Calculations on (10-10) cleavage of C1 Mo1 in #187 (isostructural with WC, split between atomic planes initially 1.68 Å apart, exposing C on one face and Mo on the opposite face) with DFT (r2SCAN) yield a traction at a rigid opening displacement of 0.15 Å of 33.9 GPa, a traction at a rigid opening displacement of 0.3 Å of 50.9 GPa, a traction at a rigid opening displacement of 0.45 Å of 57.4 GPa, a traction at a rigid opening displacement of 0.53 Å of 58.1 GPa, a traction at a rigid opening displacement of 0.6 Å of 57.7 GPa and a traction at a rigid opening displacement of 0.8 Å of 52.8 GPa.
With DFT (r2SCAN), we obtain for (100) cleavage through a layer of substitutional Fe on Mo sites in Mo in #229 (Γ_Fe = 2.52 nm⁻² (1 per 4 primitive 2D cells), cell charge q = 0, cleaved between atomic planes spaced by 1.58 Å) (remark: r2SCAN probably overstates the clean faces' magnetism) a traction at a rigid opening displacement of 0.25 Å of 29.0 GPa, a traction at a rigid opening displacement of 0.45 Å of 39.1 GPa, a traction at a rigid opening displacement of 0.65 Å of 41.3 GPa, a traction at a rigid opening displacement of 0.9 Å of 38.6 GPa and a traction at a rigid opening displacement of 1.4 Å of 27.1 GPa.
Calculations on (01-12) cleavage of Sc in #194 (bulk interplanar distance at the cut d = 1.29 Å) with DFT (r2SCAN) (remark: a lower, probably false magnetic state was set aside) yield a traction at a rigid opening displacement of 1.05 Å of 11.5 GPa, a traction at a rigid opening displacement of 1.4 Å of 10.8 GPa, a traction at a rigid opening displacement of 1.9 Å of 8.40 GPa, a traction at a rigid opening displacement of 2.6 Å of 5.16 GPa and a traction at a rigid opening displacement of 3.6 Å of 2.09 GPa.
Calculations on (100) cleavage of N1 Ti2 in #136 (anti-rutile-type structure, cut between atomic planes 0.46 Å apart, with Ti outermost on both sides) with DFT (r2SCAN) (remark: r2SCAN probably overstates the clean faces' magnetism) yield a traction at a rigid opening displacement of 0.15 Å of 19.2 GPa, a traction at a rigid opening displacement of 0.3 Å of 30.8 GPa, a traction at a rigid opening displacement of 0.45 Å of 36.2 GPa, a traction at a rigid opening displacement of 0.6 Å of 37.4 GPa, a traction at a rigid opening displacement of 0.8 Å of 35.3 GPa and a traction at a rigid opening displacement of 1.05 Å of 28.3 GPa.
With DFT (r2SCAN), we obtain for (11-20) cleavage of Y in #194 (bulk interplanar distance at the cut d = 1.84 Å) (remark: a lower, probably false magnetic state was set aside) a traction at a rigid opening displacement of 1.05 Å of 9.17 GPa, a traction at a rigid opening displacement of 1.4 Å of 8.48 GPa, a traction at a rigid opening displacement of 1.9 Å of 6.79 GPa, a traction at a rigid opening displacement of 2.6 Å of 4.20 GPa and a traction at a rigid opening displacement of 3.6 Å of 1.68 GPa.
With DFT (r2SCAN), we obtain for (111) cleavage of Ni3 Si1 in #221 (AuCu₃-type structure, d = 2.00 Å at the cleavage plane, both halves Ni+Si-terminated) (remark: r2SCAN probably overstates the clean faces' magnetism) a traction at a rigid opening displacement of 0.15 Å of 20.5 GPa, a traction at a rigid opening displacement of 0.3 Å of 30.8 GPa, a traction at a rigid opening displacement of 0.45 Å of 33.2 GPa, a traction at a rigid opening displacement of 0.6 Å of 31.3 GPa, a traction at a rigid opening displacement of 0.8 Å of 26.7 GPa and a traction at a rigid opening displacement of 1.05 Å of 20.8 GPa.
With r²SCAN+rVV10, we obtain for (10-10) cleavage of S2 Sn1 in #164 (1T, interplanar spacing at the cut 1.06 Å, S outermost on both halves) a traction at a rigid opening displacement of 1.05 Å of 8.26 GPa, a traction at a rigid opening displacement of 1.4 Å of 5.32 GPa, a traction at a rigid opening displacement of 1.9 Å of 2.90 GPa, a traction at a rigid opening displacement of 2.6 Å of 1.42 GPa and a traction at a rigid opening displacement of 3.6 Å of 0.55 GPa.
Calculations on (111) cleavage through a layer of substitutional Nb on Rh sites in Rh in #225 (Γ_Nb = 4.0 nm⁻² (1 per 4 primitive 2D cells), cell charge q = 0, cleaved between atomic planes spaced by 2.19 Å) with DFT (r2SCAN) (remark: r2SCAN probably overstates the clean faces' magnetism) yield a traction at a rigid opening displacement of 0.25 Å of 29.4 GPa, a traction at a rigid opening displacement of 0.45 Å of 35.1 GPa, a traction at a rigid opening displacement of 0.49 Å of 35.2 GPa, a traction at a rigid opening displacement of 0.65 Å of 33.7 GPa, a traction at a rigid opening displacement of 0.9 Å of 28.4 GPa and a traction at a rigid opening displacement of 1.4 Å of 16.5 GPa.
With DFT (r2SCAN), we obtain for cleavage on the (110) plane of CuPd in Pm-3m (cut between atomic planes 2.11 Å apart, with Cu and Pd outermost on both sides) a traction at a rigid opening displacement of 0.15 Å of 13.5 GPa, a traction at a rigid opening displacement of 0.3 Å of 20.4 GPa, a traction at a rigid opening displacement of 0.45 Å of 23.2 GPa, a traction at a rigid opening displacement of 0.5 Å of 23.2 GPa, a traction at a rigid opening displacement of 0.6 Å of 22.9 GPa and a traction at a rigid opening displacement of 0.8 Å of 20.8 GPa.
Calculations on (101) cleavage of Al2 Cu1 in #140 (C16 structure, cleaved between layers 1.20 Å apart, both surfaces Al-terminated) with DFT (r2SCAN) yield a traction at a rigid opening displacement of 0.15 Å of 9.33 GPa, a traction at a rigid opening displacement of 0.3 Å of 14.3 GPa, a traction at a rigid opening displacement of 0.45 Å of 16.6 GPa, a traction at a rigid opening displacement of 0.55 Å of 17.0 GPa, a traction at a rigid opening displacement of 0.6 Å of 16.9 GPa and a traction at a rigid opening displacement of 0.8 Å of 15.5 GPa.